Crystal; Space group; System; Theory; Remark; Result
gaseous SiBr⁻; -; triplet, anion of: bromosilylidyne radical; r²SCAN-D4//ωB97X-D3(BJ); the singlet is spin-contaminated, so the true gap is probably about twice this; singlet–triplet electronic energy gap (ES − ET) 0.18 eV
beta-N4Si3; -; interstitial H atom (H_i); r²SCAN with HSE06 band edges; a lower state may be missing; "highest stable charge q 1 e; lowest stable charge state -1 e"
bare, unpassivated (110) RuAl; -; "surface Ru atom (bonded to 6 Al and 4 Ru, and to F and Si of the adsorbate; level with the adsorbate-free surface's top heavy atom) beside intact adsorbed SiF4, 1.00 nm⁻² coverage"; RPBE ΔSCF on r²SCAN+rVV10 geometries; "its lab check passed, but had no case like this; partly dissociated, with a bond stretched by over 18%; at best metastable, as a reacted form is lower"; binding energy offset of the ruthenium 3d5/2 photoemission peak from the substrate's own peak -0.11 eV
ZrCl4 adsorbed on fluorinated monoclinic HfO2(001), with 7.6 bridging F per nm²; -; coverage 0.95 per nm², intact; r²SCAN+rVV10; "one of several forms of this termination; the surface is metastable, as it has a lower form"; "E_def(surface) 0.94 eV; adsorbate contribution to the deformation energy 1.24 eV; interaction energy of the deformed adsorbate and surface -4.71 eV; adsorption energy contribution from nonlocal vdW correlation -0.57 eV; ZPE change on adsorption 0.03 eV; highest harmonic vibrational frequency of the adsorbate 414 cm^-1"
cubic B6La; Pm-3m, #221; r²SCAN geometry; DFT-r2SCAN; -; average Fermi velocity 10.3 ×10⁵ m/s
unimolecular decomposition of WCl5(OH)(g) to WCl4(OH)(g) and Cl(g); -; -; ωB97M-V//ωB97X-D3(BJ); not checked against measurements; energy required to break the bond at T = 0 K 1.89 eV
otherwise H-terminated Si(001)-(2×1); -; "reaction SiH3* + H* → SiH2* + H2(g) (elimination from an adsorbed fragment; the group's H leaves with the other site's H, and its Si atom bonds to that site) at neighbouring atoms of two dimers in one row (Ge-SiH3 and Ge-H), 2.36 nm² supercell"; RPBE//r²SCAN+rVV10; not checked against measurements; "activation energy 2.31 eV; reverse barrier height with respect to the products in their adsorbed state 1.44 eV"
1T-HfS2; -; interstitial Mo atom (Mo_i), Δμi = 0 for all elements, relative to the elemental phases; DFT-HSE06; "a lower state may be missing; a hybrid suits this metal reservoir poorly; not checked against measurements"; "ΔHf (EF = E_VBM + Eg/2) -0.30 eV; most stable charge state with the Fermi level at midgap 2 e; formation energy (charge +3, Fermi level at VBM) -2.96 eV; formation energy (charge +2, Fermi level at VBM) -2.13 eV; formation energy (charge +1, Fermi level at VBM) -0.46 eV"
wurtzite CoO(0001) with 5.7 bridging OH per nm² (a model of native cobalt oxide); -; "reaction Ru(dmbd)(CO)3 → C9H9O3Ru* + H* (by C-H scission; Ru(dmbd)(CO)3 = tricarbonyl(2,3-dimethylbutadiene)ruthenium), 10 Pa gas pressure, 1.40 nm² cell"; transition-state theory on optB88-vdW//r²SCAN+rVV10; "r2SCAN+rVV10 missed its lab check on sticking probabilities; a lower path may exist; this method nearly closes the oxide's gap; with estimated vibrations"; log10(k/s⁻¹) from the adsorbed state at 250 °C 2.7
MgO; Fm-3m; Pt on Mg's site, charge +2, no free-carrier scattering, 1e20 defects/cm³; PBEsol (partly with r²SCAN force constants) + T-matrix and Boltzmann transport; "the same calculation in r2SCAN missed its lab check on dopants that give free carriers; the defect's scattering is probably a little low"; "mean phonon relaxation rate due to defect scattering at 2 THz 7.0 ns⁻¹; mean phonon relaxation rate due to defect scattering at 3 THz 73 ns⁻¹; mean phonon relaxation rate due to defect scattering at 4 THz 390 ns⁻¹; mean phonon relaxation rate due to defect scattering at 6 THz 130 ns⁻¹; mean phonon relaxation rate due to defect scattering at 8 THz 84 ns⁻¹; mean phonon relaxation rate due to defect scattering at 12 THz 180 ns⁻¹"
bare Mo(110); -; "reaction [C2H5S]* + Mo(CO)6 → [C2H5S]Mo(CO)5* + CO at a full inhibitor layer of ethanethiol (bound by EtSH → C2H5S* + ½ H2; 5.9 per nm²), 1.54 nm² cell, gas at 10 Pa"; transition-state theory on rev-vdW-DF2//r²SCAN+rVV10; "not checked against measurements; from a constrained structure, not a true saddle; the final products' energy is unknown; with estimated vibrations"; "log10(net TOF / s⁻¹) at 150 °C, without competing reactions -49.2; log10(net TOF / s⁻¹) at 250 °C, without competing reactions -40.5; log10(net TOF / s⁻¹) at 350 °C, without competing reactions -34.6"
reduced-density amorphous InGaZnO4 (ρ = 5.53 g cm⁻³); -; "Ga atom (neighbours O at 1.84, 1.85 and 1.86 Å; nearest metal Zn at 3.15 Å; 1.89 Å from the defect) with the most spin in its sphere at an O vacancy (charge +1; the missing O was bonded to 2 In and 1 Ga; nearest metals Ga at 1.9 Å, In at 1.9 Å, In at 2.5 Å, Zn at 3.2 Å and In at 3.5 Å)"; LAK on r²SCAN geometries; "not checked against measurements; a learned potential made the glass; the isotropic part lacks core polarization; this form is never the stable one in HSE06"; "⁶⁹Ga isotropic HFC constant 1020 MHz; principal ⁶⁹Ga hyperfine coupling constant of smallest magnitude 966 MHz; principal ⁶⁹Ga hyperfine coupling constant of intermediate magnitude 971 MHz; largest-magnitude ⁶⁹Ga A-tensor principal component 1124 MHz"